Calculated properties

Task: estimate the r2SCAN+U result for NiTiP2O8 (R3).
Answer: net moment 0.00 μB/atom

Task: estimate the DFT-r2SCAN result for K4Ba3PaO8 (potassium barium protactinium oxide) (C2/m).
Answer: net moment 0.06 μB/atom

Q: What does r2SCAN+U give for AgFeF5 (silver iron fluoride) (C2/c)?
A: The net moment is 0.57 μB/atom.

Task: estimate the DFT-r2SCAN result for VCrC (vanadium chromium carbide) (Fdd2).
Answer: net moment 0.00 μB/atom